Simulation summary

HSE06 predicts that Hf2Br3Cl3 (Pmmn) has a calculated direct band gap of 0.82 eV. HSE06 predicts that KAuTe2 (C2/m) has a calculated direct band gap of 0.81 eV. r2SCAN predicts that In2WO6 (Pbcn) has a calculated direct band gap of 3.06 eV. HSE06 predicts that Cs2AuBr4 (Cmmm) has a calculated direct band gap of 0.84 eV. HSE06 predicts that Ra3Er4O9 (R3) (remark: 4f levels left out) has a calculated direct band gap of 4.67 eV. r²SCAN+rVV10 gives AgRhF6 (P-1) a calculated direct band gap of 0.18 eV. r²SCANh gives defect chalcopyrite ZnGa2S4 a calculated direct band gap of 3.59 eV, a ρ of 3.78 g/cm³ and an energy relative to competing phases of -31 meV/atom. Measurements on it find a density of 3.8 g/cm³ (defect chalcopyrite, structure uncertain). HSE06 gives Na2GeB3 (R-3m) a calculated direct band gap of 1.94 eV. r²SCANh predicts that TiO2(B) has a calculated direct band gap of 4.32 eV and a ρ of 3.75 g/cm³. Experimentally, TiO2 (C2/m) has a density of 3.73 g/cm³ (TiO2(B), monoclinic). Experimentally, TiO2 (anatase, I41/amd) has a smallest direct gap of 3.5 eV. HSE06 gives RbNa2VO4 (Pmn21) a calculated direct band gap of 5.75 eV. HSE06 predicts that BCN (P3m1) has a calculated direct band gap of 6.60 eV, a ρ of 3.54 g/cm³ and an energy relative to competing phases of 140 meV/atom. As measured, BCN (hexagonal) has a density of 2.257 g/cm³ (powder, X-ray density, sample 1 of 3, X-ray diffraction). HSE06 gives (PH4)(HS) (P4/nmm) a calculated direct band gap of 3.98 eV. HSE06 predicts that MgAl2C3 (P-3m1) has a calculated direct band gap of 2.01 eV, a ρ of 2.67 g/cm³ and an energy relative to competing phases of 211 meV/atom. HSE06 gives K2RuTaO6 (Fm-3m) a calculated direct band gap of 1.29 eV and a ρ of 6.27 g/cm³. HSE06 predicts that K2LaNbO5 (P4/nmm) has a calculated direct band gap of 5.00 eV. HSE06 gives AuBrF (Ibam) a calculated direct band gap of 2.29 eV. r²SCANh predicts that YBiO2(TeO3) (Cm) has a calculated direct band gap of 3.52 eV, a ρ of 6.89 g/cm³ and an energy relative to competing phases of 21 meV/atom. HSE06 gives CuAuI4 (P2/c) a calculated direct band gap of 0.59 eV, a ρ of 5.22 g/cm³ and an energy relative to competing phases of 21 meV/atom. HSE06 gives Ba3P14 (R32) a calculated direct band gap of 1.71 eV. HSE06 gives LiBiF4 (Pmmn) a calculated direct band gap of 6.44 eV, a ρ of 6.01 g/cm³ and an energy relative to competing phases of 40 meV/atom. HSE06 predicts that MgAl2SiAs4 (Cmc21) has a calculated direct band gap of 1.39 eV. HSE06 predicts that KCu2TaS4 (Ama2) has a calculated direct band gap of 3.04 eV. HSE06 predicts that HfZr2O6 (C2/c) has a calculated direct band gap of 5.95 eV. HSE06 gives CaS2O6 (R-3) a calculated direct band gap of 7.07 eV.